Computed values

Crystal & Method & Film's extinction coefficient k at 532 nm & Film's refractive index n at 532 nm \\
\hline
tellurite (tellurium dioxide) & r2SCAN with the gap of HSE06, with independent particles & 0.00 & 2.18 \\